DFT results

According to hybrid DFT (HSE06), In2Ga2P3As in Cm has an a-axis lattice constant of 15.07 Å, a lattice parameter b of 4.047 Å, a cell parameter along the c axis of 7.008 Å, a calculated density of 4.712 g/cc, an average distance from each atom to its closest neighbor of 2.427 Å and an interaxial angle β in the conventional cell of 117.7 degrees.

At the DFT (r2SCAN) level, Au_Ga⁰ (4-fold site) in orthorhombic CaAuZnGa2 in Imm2, #44 (periodic cell with 25 atoms) shows a density of states N(E) averaged over approximately EF ± 0.4 eV of 0.376 states/eV per atom.

According to r2SCAN+rVV10+SOC, In4AlP2Sb3 in Cm (remark: doubtful: the gap is so narrow that the bands may be inverted) has a directionally averaged hole effective mass (harmonic mean) of 0.070 m0.

At the N12 level, hexagonal CaCu2Al in P63/mmc, #194 shows a density of states N(E) averaged over approximately EF ± 0.2 eV of 0.451 states/eV per atom.

At the AM05 level, a (101)-oriented tetragonal MgZr5Zn4 surface in P4/mmm, #123 (slab thickness = 13.0 Å) shows a density of states N(E) averaged over approximately EF ± 0.2 eV of 0.826 states/eV per atom.

At the LDA (VWN) level, a (010)-oriented monoclinic TiCo2NiSi2 surface in P21/m, #11 (slab thickness = 7.3 Å) shows a density of states N(E) averaged over approximately EF ± 0.2 eV of 0.732 states/eV per atom.

At the DFT (r2SCAN) level, trigonal CaMg8Y3 in P3m1, #156 shows an a-axis lattice constant of 6.089 Å and a cell parameter along the c axis of 9.924 Å.

According to r2SCAN+D3(BJ), a (10-10)-oriented rhombohedral Ru3PtGa4 surface in R-3m, #166 (slab thickness = 3.7 Å) has a density of states N(E) averaged over approximately EF ± 0.2 eV of 0.560 states/eV per atom.